## InLa4RbTe4 [P2/m]
r2SCAN+rVV10 results
theoretical density: 5.72 g/cc
decomposition energy (negative if stable): 49 meV atom⁻¹
cohesive energy (E_coh): 4.57 eV/atom
density of states at the Fermi level: 0.24 per eV per atom

## Tc2Ta5Y15Ce2O42 [P1]
r²SCAN results
volume: 13.2 Å^3/atom

## Co2Bi2O7 [Fd-3m]
r²SCAN results
maximum local magnetic moment: 0.40 μB
saturation magnetisation μ_0M_s: 0.19 T
energy advantage of parallel spin alignment over the best alternative arrangement: 34 meV per magnetic atom

## HfPd2 [I4/mmm], neutral Pd vacancy
r2SCAN with the RPA's correction results
RPA-corrected palladium vacancy formation energy: 2.28 eV

## 1T-tantalum(IV) selenide [P-3m1]
r2SCAN+rVV10 results
magnetic moment per atom: 0.00 μB per atom

## Be2Sr3O3Te2 [R32]
the study of doping limits (r2SCAN, against HSE06's band edges) results
VBM-referenced Fermi energy at the hole-doping limit: -0.14 eV
n-type doping limit below the conduction band minimum: -0.67 eV

## Cu3Si4O12H2 [C2/c]
r2SCAN+U+rVV10 results
energy barrier for interlayer sliding: 3.58 meV/Å²
interlayer sliding barrier (at the harder gap if there are two): 3.58 meV/Å²

## Nb5Bi2O4 [I4/mmm]
r2SCAN+rVV10 results
theoretical density: 8.07 g/cc
decomposition energy (negative if stable): 113 meV atom⁻¹
cohesive energy (E_coh): 6.12 eV/atom
density of states at the Fermi level: 0.33 per eV per atom

## Ni2Co2Fe [P-4m2], (115)-oriented surface
RPBE results
ΔE_O (RPBE): -0.14 eV

## BeNi4Ta [R3m]
r²SCAN results
E_form: -0.33 eV/atom

## ordered Cs0.5K0.5Se [Pmc21], (011)-oriented surface
r2SCAN+rVV10 results
χ (semilocal DFT): 0.81 eV
semilocal ionisation potential IP = E_vac − E_V: 2.39 eV

## TaUC2 [P63/mmc]
r²SCAN results
bulk modulus B_0: 244 GPa

## In [Fm-3m], (111) surface
r2SCAN+rVV10 results
electron work function: 3.96 eV
expt.: In (phase not stated): work function = 4.12 eV (polycrystal or average over low-index faces)

## LiRbO [P4/nmm], (001)-oriented surface
r2SCAN+rVV10 results
semilocal ionisation potential IP = E_vac − E_V: 1.34 eV
χ (semilocal DFT): -1.46 eV

## TiMgCs2O4 [Pca21]
G₀W₀@r2SCAN (with r2SCAN's spin-orbit coupling added) results
calculated G0W0+SOC direct band gap: 6.82 eV
calculated offset of the smallest direct gap above the band gap in G0W0 with SOC: 0.04 eV

## Nb3ZrSiS4 [I4/mcm], spin-unpolarized
r²SCAN results
theoretical density: 3.06 g/cc
cohesive energy (E_coh): 5.72 eV/atom
density of states at the Fermi level: 0.683 per eV per atom

## TaRe24Al4 [I-43m], (100) surface
r²SCAN results
specific surface energy: 2.74 J m-2

## Li4NaRb2SbTe2 [I4/mmm]
HSE06+D3 results
magnetic moment per atom: 0.00 μB per atom

## hexagonal YAlO3 [P63/mmc]
r2SCAN+U, at the ground state's structure results
Ce(III) 5d level depth below E_C (est.): 0.05 eV

## Ba7Ta8O24 [I4/mmm]
r²SCAN results
volume: 13.8 Å^3/atom

## K2SeS4 [C2]
r2SCAN+rVV10 results
magnetic moment per atom: 0.00 μB per atom

## Ga4Mg15O21 [Cm]
HSE06 results
magnetic moment per atom: 0.00 μB per atom

## MoNi16Si7O32 [P-43m]
r2SCAN+U results
calculated electronic band gap: 2.80 eV

## YSmGe2 [Cmcm]
r²SCAN results
shear modulus μ: 53 GPa
Young's modulus: 130 GPa

## Tl6PtSe2 [R-3]
r2SCAN+rVV10 results
theoretical density: 10.03 g/cc
decomposition energy (negative if stable): 54 meV atom⁻¹
cohesive energy (E_coh): 3.12 eV/atom
density of states at the Fermi level: 0.06 per eV per atom

## Al3V2C [P63/mmc]
r2SCAN+rVV10 results
theoretical density: 4.05 g/cc
decomposition energy (negative if stable): 87 meV atom⁻¹
cohesive energy (E_coh): 5.16 eV/atom
density of states at the Fermi level: 0.54 per eV per atom

## Ir4YCsGe2Si2 [P4/mmm]
r²SCAN results
theoretical density: 9.54 g/cc
decomposition energy (negative if stable): 21 meV atom⁻¹
cohesive energy (E_coh): 5.82 eV/atom
density of states at the Fermi level: 0.35 per eV per atom

## Be2YF7 [Pa-3]
PBEsol results
E_form: -3.60 eV/atom

## Ba2ZnGaAsO3 [P21/c]
the study of doping limits (r2SCAN, against HSE06's band edges) results
VBM-referenced Fermi energy at the hole-doping limit: -0.72 eV
n-type doping limit below the conduction band minimum: 0.57 eV

## Bi2GaHf4N2 [P63/mmc]
r²SCAN results
E_form: -0.98 eV/atom

## GaAg2Te3 [Imm2]
r²SCAN results
volume: 30.7 Å^3/atom

## Sn6RhGa16SbO40 [P1]
r2SCANh results
E_form: -1.88 eV/atom